monoclinic C10H13ClO2 (P21, No. 4)
functional: r²SCAN+rVV10
44 component of the elastic stiffness tensor in Voigt notation: 4.1 GPa
55 component of the elastic stiffness tensor in Voigt notation: 5.0 GPa
66 component of the elastic stiffness tensor in Voigt notation: 11.2 GPa
15 component of the elastic stiffness tensor in Voigt notation: -0.2 GPa
25 component of the elastic stiffness tensor in Voigt notation: -0.6 GPa
35 component of the elastic stiffness tensor in Voigt notation: 0.9 GPa

rhombohedral Cs3Tl3SrI8 (R-3m, No. 166)
functional: r²SCAN+rVV10
nearest-neighbour bond length d(Sr–I): 3.30 Å
nearest-neighbour bond length d(Tl–I): 3.50 Å
nearest-neighbour bond length d(Cs–I): 3.78 Å

tetragonal Sc5CoPd4 (P4/mmm, No. 123)
functional: r2SCAN
E_form: -0.8 eV per atom

hexagonal Pt3In (P63/mmc, No. 194)
functional: r2SCAN
ρλ along the worst axis: 16.2 ×10⁻¹⁶ Ω m²